First-principles data

Within r2SCAN, Se substituting for Si (site 3 of 3) in 6H-SiC [P63mc] (1 in 24) is found to have an a of 3.095 angstrom, a unit-cell edge length c of 15.17 angstrom, an average distance from the dopant site to its 4 nearest neighbors of 2.066 angstrom and a volume change per atom of 1.498 %.

Al substituting for Ta in L12 TaCo3 [Pm-3m] (1 in 8) was studied in PBEsol, where its electronic DOS in a window of about ±0.4 eV centered on the Fermi energy equals 1.218 states/eV per atom.

Within PET-OMat-S (machine-learned potential), Rh3Ga2S2 [R-3m] is found to have a cell volume per atom of 16.3 Å3/atom.

A tungsten-for-vanadium substitution (W_{V}) in monazite-type LaVO₄ (1 out of 4) was studied in r2SCAN+rVV10, where its total spin moment per cell equals 1 μB and its highest spin magnetic moment among all atomic sites equals 0.698 μB.

Within HSE06, a neutral barium vacancy defect (Vac_{Ba}) (14-fold site) in Ba₉Ge₄O [C2/m, No. 12] (pure-element reservoirs, 28-atom supercell) (remark: doubtful: it includes the strain energy of another functional's geometry) is found to have an energy of formation of 2.31 eV.

The (001) surface of CaCO3 [P-1] (18.7 Å film) was studied in r2SCAN, where its specific surface energy equals 0.42 J/m^2. Experiment gives CaCO3 (R-3c) a surface energy of 0.23 J/m² (experimental).

Within HSE06, a neutral La-on-Sn antisite in La2SnGe2 [P4/mbm] (30-atom cell, from the pure elements) (remark: doubtful: it includes the strain energy of another functional's geometry) is found to have an energy of formation of 0.13 eV.

Within PBEsol, InCu₃O₂ [Cmce, No. 64] is found to have a cell volume per atom of 15.5 Å3/atom.

Within r2SCAN, Na₂Li₂PbSb₂ [R3̄m, No. 166] is found to have a harmonic mean of the directional hole effective masses of 0.465 m_0.

Within rVV10, a (100)-oriented surface of CaRhSiN [P4/nmm, No. 129] (3.9 Å thick film) (remark: doubtful) is found to have an electronic DOS in a window of about ±0.2 eV centered on the Fermi energy of 0.222 states/eV per atom.

BaMgO₂ [P3₁21, No. 152] was studied in HSEsol, where its C44 equals 46.35 GPa, its Poisson's ratio (Hill) equals 0.293, its vL (polycrystal) equals 5.546 km s⁻¹, its aggregate shear-wave velocity VS equals 2.999 km s⁻¹ and its Debye temperature ΘD from the average sound velocity equals 391.7 K.

La₉CoNi₂Bi₃ [P3̄m1, No. 164] was studied in PBEsol, where its calculated electronic band gap equals 0.00 eV.

A manganese-for-gold substitution (Mn_{Au}) in BaLaAuTe₃ [Cmcm, No. 63] (1 out of 6) was studied in r2SCAN (remark: doubtful: the moment doesn't fit the electron count, so bands are partly filled on this k-mesh), where its calculated widest band gap in the vicinity of the Fermi level equals 1.067 eV and its calculated gap between the highest occupied and lowest unoccupied levels equals 0.000 eV.

A neutral rhodium vacancy defect (Vac_{Rh}) (11-fold site) in TaRh₂ [P6₃/mmc, No. 194] (36-atom supercell, Rh-rich conditions) was studied in optPBE-vdW (remark: doubtful: it includes the strain energy of another functional's geometry), where its energy of formation equals 0.85 eV.

Within PBEsol, a neutral hydrogen interstitial (Hᵢ) in SrY₂Te₄ [P2/m, No. 10] (pure-element reservoirs, 28-atom supercell) is found to have an energy of formation of 1.17 eV.

A (001)-oriented surface of Ba₃Si₂As₄ [C2/c, No. 15] (6.5 Å thick film) was studied in PET-OMat-S (machine-learned potential), where its specific surface energy equals 0.28 J/m^2.